Simulation summary

amorphous indium zinc oxide (In:Zn = 1:3 in atomic ratio) with interstitial hydrogen, average of all samples | HISS + transition-state theory with r2SCAN prefactors (remark: a learned potential made the glass; the activation energy is too high, to judge by measurements) | log10 of the effective defect diffusivity in cm²/s at 100 °C, Fermi level at the conduction band minimum, including trapping at charge -1 -18.9
amorphous indium germanium oxide (In:Ge = 5:1 in atomic ratio) with interstitial hydrogen, N = 155 atoms, sample 5 | HISS + transition-state theory with r2SCAN prefactors (remark: a learned potential made the glass; the activation energy is too high, to judge by measurements on In-Ga-Zn oxides) | log10 diffusion coefficient (cm²/s) of the defect with charge +1 at T = 100 °C -19.1 | log10 diffusion coefficient (cm²/s) of the defect with charge +1 at T = 200 °C -15.5 | log10 diffusion coefficient (cm²/s) of the defect with charge +1 at T = 300 °C -13.2 | log10 diffusion coefficient (cm²/s) of the defect with charge +1 at T = 400 °C -11.5
oxygen vacancy in amorphous Ga–Zn–O (Ga:Zn = 5:1), average of all samples | HSE06 + transition-state theory with r2SCAN prefactors (remark: a learned potential made the glass; not checked against measurements) | log10 diffusion coefficient (cm²/s) of the defect with charge +2 at T = 100 °C -23.6 | log10 diffusion coefficient (cm²/s) of the defect with charge +2 at T = 200 °C -18.9
interstitial H in amorphous In-Hf-Zn oxide (In:Hf:Zn = 3:1:2), 145-atom sample no. 1 | DD-PBE0 + transition-state theory with r2SCAN prefactors (remark: a learned potential made the glass; the activation energy is too high, to judge by measurements on In-Ga-Zn oxides) | log10 diffusion coefficient (cm²/s) of the defect with charge +1 at T = 100 °C -17.1 | log10 diffusion coefficient (cm²/s) of the defect with charge +1 at T = 200 °C -13.8 | log10 diffusion coefficient (cm²/s) of the defect with charge +1 at T = 300 °C -11.8 | log10 diffusion coefficient (cm²/s) of the defect with charge +1 at T = 400 °C -10.3
oxygen vacancy in 5:1:6 amorphous In-Ga-Zn oxide (In:Ga:Zn cation ratio), N = 162 atoms, sample 2 | HISS + transition-state theory with r2SCAN prefactors (remark: a learned potential made the glass; not checked against measurements; corrected for the glass's own relaxation) | log10 of the effective defect diffusivity in cm²/s at 200 °C, Fermi level at the conduction band minimum, including trapping at charge 0 -16.1 | log10 of the effective defect diffusivity in cm²/s at 300 °C, Fermi level at the conduction band minimum, including trapping at charge 0 -13.5
amorphous indium tin zinc oxide (In:Sn:Zn = 1:1:1 in atomic ratio) with interstitial hydrogen, N = 150 atoms, sample 3 | HISS + transition-state theory with r2SCAN prefactors (remark: a learned potential made the glass; the activation energy is too high, to judge by measurements on In-Ga-Zn oxides) | log10 of the effective defect diffusivity in cm²/s at 300 °C, Fermi level at the conduction band minimum, including trapping at charge -1 -12.7
amorphous indium zinc oxide (In:Zn = 1:2 in atomic ratio) with interstitial hydrogen, N = 156 atoms, sample 6 | HSE06 + transition-state theory with r2SCAN prefactors (remark: a learned potential made the glass; the activation energy is too high, to judge by measurements) | log10 diffusion coefficient (cm²/s) of the defect with charge +1 at T = 100 °C -16.4 | log10 diffusion coefficient (cm²/s) of the defect with charge +1 at T = 200 °C -13.1 | log10 diffusion coefficient (cm²/s) of the defect with charge +1 at T = 300 °C -10.9 | log10 diffusion coefficient (cm²/s) of the defect with charge +1 at T = 400 °C -9.3
amorphous gallium zinc oxide (Ga:Zn = 1:5 in atomic ratio) with interstitial hydrogen, average of all samples | HSE06 (relaxed in HSE06) + transition-state theory with r2SCAN prefactors (remark: a learned potential made the glass; the activation energy is too high, to judge by measurements) | log10 diffusion coefficient (cm²/s) of the defect with charge +1 at T = 100 °C -18.4
H in an interstitial position in amorphous In-Ga-Sn-Zn oxide (In:Ga:Sn:Zn = 2:1:1:2), N = 145 atoms, sample 1 | DD-PBE0 + transition-state theory with r2SCAN prefactors (remark: a learned potential made the glass; the activation energy is too high, to judge by measurements on In-Ga-Zn oxides) | log10 diffusion coefficient (cm²/s) of the defect with charge +1 at T = 100 °C -19.5 | log10 diffusion coefficient (cm²/s) of the defect with charge +1 at T = 200 °C -15.6 | log10 diffusion coefficient (cm²/s) of the defect with charge +1 at T = 300 °C -13.1 | log10 diffusion coefficient (cm²/s) of the defect with charge +1 at T = 400 °C -11.3
amorphous tin zinc oxide (Sn:Zn = 1:1 in atomic ratio) with interstitial hydrogen, average of all samples | HSE06 + transition-state theory with r2SCAN prefactors (remark: a learned potential made the glass; the activation energy is too high, to judge by measurements on In-Ga-Zn oxides) | log10 diffusion coefficient (cm²/s) of the defect with charge +1 at T = 100 °C -17.5 | log10 diffusion coefficient (cm²/s) of the defect with charge +1 at T = 200 °C -14.2 | log10 diffusion coefficient (cm²/s) of the defect with charge +1 at T = 300 °C -12.0 | log10 diffusion coefficient (cm²/s) of the defect with charge +1 at T = 400 °C -10.5
interstitial H in amorphous InGaZnO4 of low density (5.24 g/cm³), 168-atom sample no. 1 | HSE06 (relaxed in HSE06) + transition-state theory with r2SCAN prefactors (remark: a learned potential made the glass; the activation energy is too high, to judge by measurements) | log10 diffusion coefficient (cm²/s) of the defect with charge +1 at T = 100 °C -16.6 | log10 diffusion coefficient (cm²/s) of the defect with charge +1 at T = 200 °C -13.4 | log10 diffusion coefficient (cm²/s) of the defect with charge +1 at T = 300 °C -11.4 | log10 diffusion coefficient (cm²/s) of the defect with charge +1 at T = 400 °C -9.9
interstitial H in amorphous SnO2, 156-atom sample no. 2 | HISS + transition-state theory with r2SCAN prefactors (remark: a learned potential made the glass; the activation energy is too high, to judge by measurements on In-Ga-Zn oxides) | log10 diffusion coefficient (cm²/s) of the defect with charge +1 at T = 100 °C -24.9 | log10 diffusion coefficient (cm²/s) of the defect with charge +1 at T = 200 °C -19.8 | log10 diffusion coefficient (cm²/s) of the defect with charge +1 at T = 300 °C -16.5 | log10 diffusion coefficient (cm²/s) of the defect with charge +1 at T = 400 °C -14.1
amorphous gallium zinc oxide (Ga:Zn = 1:1 in atomic ratio) with interstitial hydrogen, N = 162 atoms, sample 4 | DD-PBE0 + transition-state theory with r2SCAN prefactors (remark: a learned potential made the glass; the activation energy is too high, to judge by measurements) | log10 diffusion coefficient (cm²/s) of the defect with charge +1 at T = 100 °C -16.9 | log10 diffusion coefficient (cm²/s) of the defect with charge +1 at T = 200 °C -13.5 | log10 diffusion coefficient (cm²/s) of the defect with charge +1 at T = 300 °C -11.4 | log10 diffusion coefficient (cm²/s) of the defect with charge +1 at T = 400 °C -10.0
amorphous indium gallium zinc oxide (In:Ga:Zn = 1:4:1 in atomic ratio) with interstitial hydrogen, N = 174 atoms, sample 5 | DD-PBE0 + transition-state theory with r2SCAN prefactors (remark: a learned potential made the glass; the activation energy is too high, to judge by measurements) | log10 of the effective defect diffusivity in cm²/s at 300 °C, Fermi level at the conduction band minimum, including trapping at charge -1 -13.7
amorphous indium gallium zinc oxide (In:Ga:Zn = 2:3:1 in atomic ratio) with interstitial hydrogen, N = 174 atoms, sample 2 | HISS + transition-state theory with r2SCAN prefactors (remark: a learned potential made the glass; the activation energy is too high, to judge by measurements) | log10 diffusion coefficient (cm²/s) of the defect with charge +1 at T = 100 °C -21.4 | log10 diffusion coefficient (cm²/s) of the defect with charge +1 at T = 200 °C -17.3
amorphous indium gallium zinc oxide (In:Ga:Zn = 1:2:1 in atomic ratio) with interstitial hydrogen, N = 171 atoms, sample 6 | HSE06 + transition-state theory with r2SCAN prefactors (remark: a learned potential made the glass; the activation energy is too high, to judge by measurements) | log10 of the effective defect diffusivity in cm²/s at 200 °C, Fermi level at the conduction band minimum, including trapping at charge -1 -11.5
amorphous indium tin zinc oxide (In:Sn:Zn = 3:1:2 in atomic ratio) with interstitial hydrogen, N = 145 atoms, sample 2 | HISS + transition-state theory with r2SCAN prefactors (remark: a learned potential made the glass; the activation energy is too high, to judge by measurements on In-Ga-Zn oxides) | log10 diffusion coefficient (cm²/s) of the defect with charge +1 at T = 100 °C -16.0 | log10 diffusion coefficient (cm²/s) of the defect with charge +1 at T = 200 °C -13.1 | log10 diffusion coefficient (cm²/s) of the defect with charge +1 at T = 300 °C -11.2 | log10 diffusion coefficient (cm²/s) of the defect with charge +1 at T = 400 °C -9.9
oxygen vacancy in 10:1:1 amorphous In-Ga-Zn oxide (In:Ga:Zn cation ratio), average of all samples | HSE06 (relaxed in HSE06) + transition-state theory with r2SCAN prefactors (remark: a learned potential made the glass; not checked against measurements) | log10 of the effective defect diffusivity in cm²/s at 100 °C, Fermi level at the conduction band minimum, including trapping at charge 0 -19.9 | log10 of the effective defect diffusivity in cm²/s at 200 °C, Fermi level at the conduction band minimum, including trapping at charge 0 -16.0 | log10 of the effective defect diffusivity in cm²/s at 300 °C, Fermi level at the conduction band minimum, including trapping at charge 0 -13.6 | log10 of the effective defect diffusivity in cm²/s at 400 °C, Fermi level at the conduction band minimum, including trapping at charge 0 -11.8
amorphous indium gallium zinc oxide (In:Ga:Zn = 1:1:4 in atomic ratio) with interstitial hydrogen, N = 156 atoms, sample 4 | HSE06 (relaxed in HSE06) + transition-state theory with r2SCAN prefactors (remark: a learned potential made the glass; the activation energy is too high, to judge by measurements) | log10 of the effective defect diffusivity in cm²/s at 100 °C, Fermi level at the conduction band minimum, including trapping at charge -1 -14.7 | log10 of the effective defect diffusivity in cm²/s at 200 °C, Fermi level at the conduction band minimum, including trapping at charge -1 -12.0 | log10 of the effective defect diffusivity in cm²/s at 300 °C, Fermi level at the conduction band minimum, including trapping at charge -1 -10.3 | log10 of the effective defect diffusivity in cm²/s at 400 °C, Fermi level at the conduction band minimum, including trapping at charge -1 -9.0